According to r²SCAN ΔSCF on r²SCAN+rVV10 geometries, a Si atom (bonded to 3 H and N; one of 2 alike) of intact adsorbed trisilylamine on bare TiN(100) (coverage 0.86 per nm²) (remark: not checked against measurements; at best metastable, as a reacted form is lower) has a chemical shift of the silicon 2p3/2 binding energy relative to silicon bound to 3 H and N in SiH₃(NSi₂H₆) vapour, after adding the work function that the surface has before adsorption of -2.20 eV, an initial-state part of the Si 2p3/2 shift (relative to Si bonded to 3 H and N in gaseous SiH3(NSi2H6), after adding the adsorbate-free surface's work function) of 0.04 eV and a final-state (screening) part of the Si 2p3/2 shift (relative to Si bonded to 3 H and N in gaseous SiH3(NSi2H6), after adding the adsorbate-free surface's work function) of -2.24 eV.
According to HSE06-D3//r²SCAN+rVV10, H₂S adsorbed on AlN(0001) with OH on 3/4 of the top Al atoms and H₂O on the remaining 1/4 (molecular adsorbate, areal density 1.00 nm⁻²) (remark: not checked against measurements; the slab has an unscreened polarization field; the surface is metastable, as it has a lower form) has an adsorption energy (negative if bound) of -0.35 eV.
At the DLPNO-CCSD(T)/CBS//B3LYP-D4 plus ωB97M-V/SMD solvation level, the wet-etch step in which aqueous HF breaks the Si-O bond of SiH₂(OH)-OSiH₃ (a cluster representing HSQ) (with 3 extra explicit water molecules and 1 M etchant, via an associative route) (remark: this method missed its lab check) shows a G_rel of the reactant complex (RC) at 25 °C, with the infinitely separated reactants set to zero of 24.7 kJ/mol, a G_rel of the 1st TS (Si–F formation with 2-fold H transfer, 25 °C, separated reactants as reference) of 60.1 kJ/mol, a G(first intermediate, adduct) − G(separated reactants) at 25 °C of 50.3 kJ/mol, a second-intermediate free energy referenced to the free reactants (adduct, 25 °C) of 35.0 kJ/mol and a ΔGPC relative to isolated reactants (T = 25 °C) of 18.4 kJ/mol.
According to rev-vdW-DF2, the reaction cyclo[CH2CH2CH2CHCHCH]* → chd* + H* on Mo/N-terminated β-Mo2N(001) (chd: 1,3-cyclohexadiene) has a C-H bond length in the transition state (breaking bond) of 1.61 Å, a rigid-slab imaginary frequency at the first-order saddle point, given as a positive number of 881 cm^-1, a q_ads(TS), net Bader charge of -0.95 e and a zero-point energy contribution to the forward activation barrier of -0.14 eV.
At the rev-vdW-DF2 level, the band of the wag of AsH2 bonded to Si (one mode per cell) at the reacting site after the step AsH3(g) → AsH2* + H* (at neighbouring atoms of two dimers in one row (bare Si and bare Ge)) on bare Si(001)-2×1 (cell covering 2.4 square nanometres) (remark: not checked against measurements; the product may have lower forms) shows an IR band intensity per simulation cell (electric field along the surface normal) of 4.5 km/mol.
According to HISS + transition-state theory with a kT/h prefactor, an N vacancy near the interface of a Si₃N₄ layer on the polar faces of GaN (1.4 Å into the amorphous Si3N4 from interface 2, the N face, (000-1), of GaN against Si3N4, total charge +1, reaction: the N vacancy + H2 → 2 H on its cations) (remark: one path at one site in one model; the bonds that change differ from those named; not checked against measurements) has a log10 k_−1 (k_−1 in s⁻¹, reverse step, ZPE-corrected) at 125 °C of -3.4 and a log10 k_−1 (k_−1 in s⁻¹, reverse step, ZPE-corrected) at 400 °C of 3.5.
At the HSE06 ΔSCF on r²SCAN geometries level, the O atom (of those within 4 Å) whose 1s level changes most at an O vacancy (charge +2) in amorphous InGaZnO4 of low density (4.75 g/cm³) (remark: not checked against measurements; a learned potential made the glass; some sites aren't minima in HSE06; some sites include a lasting rearrangement of the glass) shows an O 1s binding energy shift scatter (1σ, 31 sites) of 0.38 eV.
According to transition-state theory on HSE06-D3(BJ)//r²SCAN+rVV10, the reaction [C4H10O3P]* + Ru(tmm)(CO)3 → [C4H10O3P]Ru(tmm)(CO)2* + CO (Ru(tmm)(CO)3 = tricarbonyl(trimethylenemethane)ruthenium) at a full inhibitor layer of butylphosphonic acid (bound by BuPO3H2 + OH* → PC4H10O3* + H2O; 5.6 per nm²), less one molecule per cell, on Cu₂O(100) with 5.6 bridging OH/nm² (model of native copper oxide) (1.43 nm² surface unit cell, gas-phase pressure of 10 Pa) (remark: not checked against measurements; from a constrained structure, not a true saddle; other bonds change too; the final products' energy is unknown; the reference layer relaxed to a lower form; with estimated vibrations) has a log₁₀ of the net reaction rate per surface site (s⁻¹) at 150 °C, side reactions ignored of -52.4, a log₁₀ of the net reaction rate per surface site (s⁻¹) at 250 °C, side reactions ignored of -42.6 and a log₁₀ of the net reaction rate per surface site (s⁻¹) at 350 °C, side reactions ignored of -36.0.
According to harmonic transition-state theory on optB88-vdW//rev-vdW-DF2, the reaction Rh(C2H4)2(Cp)* + O* → Rh(cyclo[CCHCHCHCH])(C2H4)2* + OH* on Rh(111) (remark: the same calculation in rev-vdW-DF2 missed its lab check on barriers) has a log10 of the site-normalized forward rate constant in s⁻¹ at unit coverages, 200 °C of 1.9, a log10 of the site-normalized forward rate constant in s⁻¹ at unit coverages, 300 °C of 3.9, a log10 of the site-normalized forward rate constant in s⁻¹ at unit coverages, 400 °C of 5.3 and a common logarithm of the rate constant of the back reaction in s⁻¹ per site, at 300 °C and unit coverages of -8.4.
At the a mean-field microkinetic model on rev-vdW-DF2 (worse than guessing on published processes) level, the three-pulse thermal ALD process for NiSi with Ni(CO)₄ first, Si₂Cl₆ second and H₂ third on Ni- and Si-co-terminated NiSi(111) (doses: 10 Pa for 2 s then 100 Pa for 10 s then 100 Pa for 10 s, with 5 s purges) (remark: this model missed its lab check; growth from the precursor alone may be false; the model has no sink for the precursor's carbon, so any that stays limits growth; no growth of NiSi, with solid C favoured; that may be false, as this functional puts deposition too far uphill; not yet steady) shows a net Ni gain per ALD cycle at a substrate temperature of 100 °C of 0.00 atoms/nm², a net Si gain per ALD cycle at a substrate temperature of 100 °C of 0.00 atoms/nm², a net Ni gain per ALD cycle at a substrate temperature of 200 °C of 0.0072 atoms/nm² and a net Si gain per ALD cycle at a substrate temperature of 200 °C of 0.00 atoms/nm².
According to transition-state theory on rev-vdW-DF2//r²SCAN+rVV10, the reaction SiH2Cl2(g) → SiHCl2* + H* (dissociative adsorption) at two bonded surface atoms (bare Ge and bare Ge) on otherwise hydrogen-terminated Si(110) surface (cell cross-section 1.25 nm² parallel to the surface) (remark: r2SCAN+rVV10 missed its lab check on barriers) has a log10(k/s⁻¹) from the adsorbed state at 800 °C of 8.1 and a log10(k/s⁻¹) from the adsorbed state at 1000 °C of 8.7.
According to r2SCAN meta-GGA, an unsupported nanowire of diameter 0.78 nm with its axis along [110], made of scandium trialuminide (#221) (16 atoms per unit cell, composition Al₁₂Sc₄) (remark: this method missed its lab check on elements' work functions; magnetic here, unlike the bulk, perhaps spuriously) has a work function of 3.78 eV.
At the r²SCAN ΔSCF on r²SCAN+rVV10 geometries level, an N atom (in C6H20HfN3O3Sn; bonded to 2 C and Hf; one of 2 alike) of the adsorbed product of the step Sn-O-H* + Hf(NMe2)4 → Sn-O-Hf(NMe2)3* + HNMe2 (earlier: SnCl4 binds at O-H and loses Cl as HCl, then H2O replaces the grafted group's Cl with OH, releasing HCl (three times)) on α-cristobalite SiO₂(101) with 4.9 Q³ silanols/nm² (areal coverage of 0.61 per square nanometer) (remark: its lab check passed, but had no case like this; the product may have lower forms) shows a N 1s core ionization energy (relative to the vacuum level of the surface with no adsorbate, calibrated using one experimental peak) of 403.28 eV.
At the BEEF-vdW on rev-vdW-DF2 geometries level, an ordered monolayer of the carboxylic acid C13H23F3O2 (R-COOH → RCOO* + ½ H2, R = 12,12,12-trifluorododecyl) on unmodified molybdenum (110) (4.09 × 10¹⁴ molecules/cm², 2 per cell) (remark: not checked against measurements; a carboxylate has bent over, and binds through its carbon too) shows a SAM formation energy per molecule vs the unfunctionalized surface and gas-phase precursor (negative if exothermic) of -2.54 eV.
According to PBEsol (partly with r²SCAN force constants) + T-matrix and Boltzmann transport, Al on C's site in C (Fd-3m) (charge +1, 2 unpaired electrons, no free-carrier scattering) (remark: the same calculation in r2SCAN missed its lab check on dopants that give free carriers; leaves out scattering by the defect's spin or reorientation; rough, as its spin state depends on the k-points) has a lattice heat conductivity for 1 × 10¹⁷ defects per cubic centimetre at room temperature of 2300 W/m-K, a κL at room temperature with 1 × 10¹⁸ defects/cm³ of 2150 W/m-K, a lattice thermal conductivity (LTC) with 1 × 10^19 defects/cm^3 at room temperature of 1510 W/m-K, a κph (T = 300 K, N_def = 1 × 10²⁰ cm⁻³) of 636 W/m-K and a phonon thermal conductivity at room temperature and a defect density of 1 × 10²¹ cm⁻³ of 221 W/m-K.
According to rev-vdW-DF2, pseudomorphic Ta on bare TiC(100) (remark: the same calculation in r2SCAN+rVV10 missed its lab check on wetting) has an energy cost per film atom of growing monolayer 1 from strain-free bulk metal (negative when wetting is favoured) of 0.72 eV, a film growth energy per atom for monolayer 2, referenced to the relaxed bulk metal of 0.21 eV, a film growth energy per atom for monolayer 3, referenced to the relaxed bulk metal of 0.06 eV, a γ(1 ML/substrate) − γ(bare substrate), with μ_metal = E_bulk of 1.23 J m-2 and an average energy per atom to desorb the whole first monolayer as free atoms of 7.54 eV.